When rhombohedral GeSiTe₃ in R3̄ (temperature: 600, bands: hse06, carriers: electrons, doping: 19) is calculated with strained cells' levels (r2SCAN, without spin-orbit coupling), the conduction-band deformation potential is 0.7 eV. When tetragonal AlHg₂AgTe₄ in I4̄ (temperature: 300, bands: hse06, carriers: electrons, doping: 19) is calculated with strained cells' levels (r2SCAN, without spin-orbit coupling), the conduction-band deformation potential is 5.6 eV. When tetragonal CdCu₂SiTe₄ in I4̄ (temperature: 600, bands: hse06, carriers: electrons, doping: 19) is calculated with strained cells' levels (r2SCAN, without spin-orbit coupling), the conduction-band deformation potential is 3.8 eV. When monoclinic GeSiSe₃ in C2/m is calculated with strained cells' levels (r2SCAN, without spin-orbit coupling), the conduction-band deformation potential is 3.3 eV. We ran strained cells' levels (r2SCAN, without spin-orbit coupling) on Tl4Si2Te5Se in C2 and found that its conduction-band deformation potential is 1.1 eV. We ran strained cells' levels (r2SCAN, without spin-orbit coupling) on orthorhombic Sc₂TeSe₂ in Immm and found that its conduction-band deformation potential is 3.9 eV. We ran strained cells' levels (r2SCAN, without spin-orbit coupling) on monoclinic BiO₂ in C2/c and found that its conduction-band deformation potential is 4.4 eV. We ran strained cells' levels (r2SCAN, without spin-orbit coupling) on orthorhombic InSe in Pnnm (temperature: 600, bands: hse06, carriers: electrons, doping: 19) and found that its conduction-band deformation potential is 2.6 eV. When orthorhombic K₂AsP in P2₁2₁2₁ (temperature: 600, bands: hse06, carriers: electrons, doping: 19) is calculated with strained cells' levels (r2SCAN, without spin-orbit coupling), the conduction-band deformation potential is 1.7 eV. When monoclinic ScYTe₂Se₂ in P2₁/c (temperature: 600, bands: hse06, carriers: electrons, doping: 19) is calculated with strained cells' levels (r2SCAN, without spin-orbit coupling), the conduction-band deformation potential is 4.0 eV. We ran strained cells' levels (r2SCAN, without spin-orbit coupling) on orthorhombic TaCu₂RbTe₄ in Ama2 (temperature: 300, bands: hse06, carriers: electrons, doping: 19) and found that its conduction-band deformation potential is 0.9 eV. When cubic TiCu₃NaSe₄ in P4̄3m (temperature: 300, bands: hse06, carriers: electrons, doping: 19) is calculated with strained cells' levels (r2SCAN, without spin-orbit coupling), the conduction-band deformation potential is 2.1 eV. We ran strained cells' levels (r2SCAN, without spin-orbit coupling) on Bi6TeO12 in P-1 and found that its conduction-band deformation potential is 1.4 eV. We ran strained cells' levels (r2SCAN, without spin-orbit coupling) on tetragonal SnMgAg₂Te₄ in I4̄ (temperature: 900, bands: hse06, carriers: electrons, doping: 19) and found that its conduction-band deformation potential is 3.9 eV. When monoclinic Cd₂AsP in P2₁/c (temperature: 900, bands: hse06, carriers: electrons, doping: 19) is calculated with strained cells' levels (r2SCAN, without spin-orbit coupling), the conduction-band deformation potential is 2.8 eV. We ran strained cells' levels (r2SCAN, without spin-orbit coupling) on triclinic ScTeSe in P1̄ (temperature: 600, bands: hse06, carriers: electrons, doping: 19) and found that its conduction-band deformation potential is 4.0 eV.